First-principles data

amorphous InGaZnO4 of low density (5.24 g/cm³), O atom (bonded to 1 In, 1 Ga and 1 Zn; 3.01 Å from the defect) at an O vacancy holding two H (charge 0; as two H on metals; the missing O was bonded to 2 Ga and 2 Zn; nearest metals Ga at 1.8 Å, Zn at 2.1 Å, Ga at 2.7 Å, Zn at 2.7 Å and Zn at 3.6 Å)
functional: HSE06 on r2SCAN geometries
remark: such values missed their lab check; a learned potential made the glass; includes a lasting rearrangement of the glass; the sign means little, as η is near 1
C_Q (e²qQ/h) of ¹⁷O: 4.29 MHz

amorphous In-Ga-O with In:Ga = 1:1, O atom (bonded to 4 In; 3.09 Å from the defect) at an O vacancy holding one H (charge -1; as H on metal; the missing O was bonded to 3 In and 1 Ga; nearest metals In at 2.0 Å, Ga at 2.1 Å, In at 2.2 Å, In at 2.4 Å and Ga at 3.2 Å)
functional: LAK on r2SCAN geometries
remark: such values missed their lab check; a learned potential made the glass; it may ionize in a larger cell; metals trap two of the electrons, and in HSE06 such forms are almost never as stable as charge +1
C_Q (e²qQ/h) of ¹⁷O: 4.15 MHz

amorphous multicomponent oxide with In, Ga and Zn cations in a mole ratio of 2:1:1, O atom (of a hydroxyl; neighbours In at 2.14 Å (which has 5 O), In at 2.35 Å (6 O), In at 2.41 Å (6 O); H at 0.976 Å; 0.98 Å from the defect) at interstitial H (charge -1; as a hydroxyl; nearest metals In at 2.4 Å, In at 2.6 Å, Zn at 2.6 Å, In at 2.6 Å and In at 3.3 Å)
functional: DFT-r2SCAN
remark: such values missed their lab check; a learned potential made the glass; it may ionize in a larger cell; metals trap two of the electrons, and in HSE06 such forms are almost never as stable as charge +1
C_Q (e²qQ/h) of ¹⁷O: -5.17 MHz
asymmetry parameter η of the electric field gradient tensor: 0.66

amorphous multicomponent oxide with In, Ga and Zn cations in a mole ratio of 4:2:3, O atom (bonded to 1 Ga and 2 Zn; to 1 Ga and 3 Zn without the defect; 3.33 Å from the defect) at an O vacancy (charge +2; the missing O was bonded to 1 In, 2 Ga and 1 Zn; nearest metals In at 2.2 Å, Ga at 2.2 Å, Ga at 2.4 Å, Zn at 3.1 Å and Ga at 3.2 Å)
functional: LAK on r2SCAN geometries
remark: such values missed their lab check; a learned potential made the glass; the structure isn't a minimum in HSE06
C_Q (e²qQ/h) of ¹⁷O: 3.77 MHz